Computed values

According to r2SCAN+rVV10, a Ge(i)^0 center in CaGe2P2 (R-3m, no. 166) (35 atoms/cell) has a maximum atomic displacement in the host lattice of 1.357 Å.

According to r2SCAN+rVV10, Al6CrHf (P4/mmm, no. 123) has a mean density of states in a window of roughly ±0.4 eV centred on EF of 0.314 states/eV per atom, a spin polarisation in the vicinity of the Fermi level of -22.75 % and a maximum atom-resolved spin moment of 2.880 μB.